DFT results

N in an interstitial site at the (111) twin boundary of MnP-structured NiSi, ground-state interstitial site, Γ = 1/1.14 atoms/nm² by DFT-r2SCAN (remark: not checked against measurements) → segregation energy from an interstitial site in bulk NiSi (negative if bound) -1.10 eV